Formula, System, Theory, Remark, Charge-state transition level (+1/0) referenced to the VBM [eV]
amorphous InGaZnO4, "substitutional Cd impurity at the Zn site, mean value for the sites sampled", r²SCAN, the same calculation in HSE06 failed its lab check; a learned potential made the glass, 0.00